First-principles data

monoclinic InGaZnO4 (IGZO) (P2/m, No. 10), substitutional N on the O site neighboring a vacancy on the O sublattice, with its cations ordered, in its lowest form at each charge / HSE06 hybrid DFT (remark: the pair may not be bound; the supercell may bias an open shell's anisotropy; not checked against measurements) / P_min (q = +2, EF at VBM), lowest principal value of the elastic dipole tensor Pij (P > 0 for expansion) 4.3 eV / median eigenvalue of Pij for q = +2 and EF = Ev (positive = lattice expansion) 7.1 eV / maximum eigenvalue of the elastic dipole tensor Pij for q = +2 and EF = E_VBM (positive = expansive) 15.2 eV
diamond cubic silicon (Fd-3m, No. 227), lattice vacancy neighboring O at an interstitial site, in its lowest form at each charge / HSE06 hybrid DFT / P_min (q = -1, EF at VBM), lowest principal value of the elastic dipole tensor Pij (P > 0 for expansion) -16.8 eV / median eigenvalue of Pij for q = -1 and EF = Ev (positive = lattice expansion) -5.8 eV / maximum eigenvalue of the elastic dipole tensor Pij for q = -1 and EF = E_VBM (positive = expansive) 1.2 eV
monoclinic zirconium dioxide (P21/c, No. 14), substitutional Hf on the Zr site, in its lowest form at each charge / r2SCAN meta-GGA (remark: not checked against measurements) / lowest principal elastic dipole moment at charge 0 (positive sign: defect expands the lattice) -1.4 eV / median of the three elastic dipole tensor eigenvalues for the defect with charge 0 (positive when the crystal tends to expand) -1.0 eV / largest eigenvalue of the defect force-dipole tensor at charge 0 (positive when the defect expands the lattice) -0.7 eV
2H-aluminum nitride, substitutional Zn on the Al site neighboring a vacancy on the N sublattice, in its lowest form at each charge / DD-r2SCAN (remark: not checked against measurements) / P_min (q = +2, EF at VBM), lowest principal value of the elastic dipole tensor Pij (P > 0 for expansion) 7.1 eV / median eigenvalue of Pij for q = +2 and EF = Ev (positive = lattice expansion) 9.5 eV / maximum eigenvalue of the elastic dipole tensor Pij for q = +2 and EF = E_VBM (positive = expansive) 22.9 eV
hafnon (hafnium orthosilicate), vacancy on the O sublattice neighboring H at an interstitial site, in its lowest form at each charge / HSE06 hybrid DFT (remark: the supercell may bias an open shell's anisotropy; not checked against measurements) / P_min (q = -2, EF at VBM), lowest principal value of the elastic dipole tensor Pij (P > 0 for expansion) -2.1 eV / median eigenvalue of Pij for q = -2 and EF = Ev (positive = lattice expansion) 4.1 eV / maximum eigenvalue of the elastic dipole tensor Pij for q = -2 and EF = E_VBM (positive = expansive) 11.0 eV
zinc-blende SiGe (F-43m, No. 216), substitutional B on the Ge site neighboring O at an interstitial site, an ordered alloy, in its lowest form at each charge / r2SCAN meta-GGA (remark: not checked against measurements) / P_min (q = -1, EF at VBM), lowest principal value of the elastic dipole tensor Pij (P > 0 for expansion) -7.9 eV / median eigenvalue of Pij for q = -1 and EF = Ev (positive = lattice expansion) -7.9 eV / maximum eigenvalue of the elastic dipole tensor Pij for q = -1 and EF = E_VBM (positive = expansive) 8.3 eV
m-hafnia, Cu at an interstitial site, in the lowest form on its migration path / HSE06 hybrid DFT (remark: a rival form or path lies close; the supercell may bias an open shell's anisotropy; not checked against measurements) / P_min (q = +2, EF at VBM), lowest principal value of the elastic dipole tensor Pij (P > 0 for expansion) 2.1 eV / median eigenvalue of Pij for q = +2 and EF = Ev (positive = lattice expansion) 9.9 eV / maximum eigenvalue of the elastic dipole tensor Pij for q = +2 and EF = E_VBM (positive = expansive) 14.6 eV
β-silicon nitride (P63/m, No. 176), substitutional C on the Si site, in its lowest form at each charge / DD-r2SCAN (remark: the supercell may bias an open shell's anisotropy; not checked against measurements) / P_min (q = +1, EF at VBM), lowest principal value of the elastic dipole tensor Pij (P > 0 for expansion) -22.7 eV / median eigenvalue of Pij for q = +1 and EF = Ev (positive = lattice expansion) -7.9 eV / maximum eigenvalue of the elastic dipole tensor Pij for q = +1 and EF = E_VBM (positive = expansive) 5.4 eV